amorphous HfO2 with 6.7×10¹⁴ OH/cm², reaction O-[C5H13O2Si]* + Ru(EtCp)2 → O-Ru(EtCp)* + [C5H13O2Si]EtCp* (Ru(EtCp)2 = bis(ethylcyclopentadienyl)ruthenium) at a full inhibitor layer of trimethoxy(propyl)silane (bound by Si(nPr)(OMe)3 + H* → SiC5H13O2* + CH4O; 2.5 per nm²), less one molecule per cell,, 1.19 nm² cell, gas at 10 Pa
functional: transition-state theory on rev-vdW-DF2//r2SCAN+rVV10
remark: not checked against measurements; from a constrained structure, not a true saddle; one patch of a glass that a learned potential made; with estimated vibrations
decadic logarithm of the rate coefficient in s⁻¹ for reaction out of the adsorbed state at 250 °C: -41.1